Simulation summary

TiSSe, 2D sheet; LDA; calculated smallest direct gap: 0.738 eV
CuInCl4 (P2/m), at 2 GPa; LDA; calculated smallest direct gap: 0.660 eV